Calculated properties

[PW6B95-D3(BJ) on a saddle from the learned potential OrbMol-v2] gas-phase proton-transfer reaction Nb(OH)₃Cl₂ + H₂O → Nb(OH)₄Cl + HCl (remark: not checked against measurements; DFT didn't confirm this saddle): ΔEel(separated reactants → TS) for step 2 of 2 on the singlet potential energy surface = 2.8 kJ/mol
[r²SCAN-D4 on a saddle from the learned potential OrbMol-v2] gas-phase formation of Ga(C₂H₅)₂(CH₃) and Zn(C₂H₅)(CH₃) from Ga(C₂H₅)(CH₃)₂ and Zn(C₂H₅)₂ via ligand exchange (remark: not checked against measurements; DFT didn't confirm this saddle): singlet TS electronic energy with respect to the isolated reactants = -39.4 kJ/mol